formula; system; method; remark; E_ads of the molecule (negative = bound) [eV]
F-terminated amorphous HfO2 (6.7 F nm⁻²); "tricarbonyl(trimethylenemethane)ruthenium adsorbed on a full inhibitor layer of aniline (bound by aniline → aniline*; 3.3 per nm²), less one molecule per cell,, surface cell area 1.19 nm²"; optB88-vdW//r2SCAN+rVV10; "not checked against measurements; one patch of a glass that a learned potential made; the slab has a lower form"; -0.96